Calculated properties

crystal & symmetry & method & tellurium 5s band centre (filled states only, Fermi level at zero) [eV] & Te 5p electron count per atom (filled states) & tellurium 5p band centre (filled states only, Fermi level at zero) [eV] \\
\hline
monoclinic BaCa$_2$LaTe$_4$ & P2/m & r2SCAN+rVV10 & -11.97 & 5.1 & -3.62 \\